Compound, Space group, Theory, Remark, ΔH_mix relative to TiV2NbSi4 (Pmm2) and TiV2TaSi4 (Pmm2) [meV/atom]
Ti2V4TaNbSi8, No. 38, r2SCAN meta-GGA, doubtful: it includes the strain energy of another functional's geometry, 1.784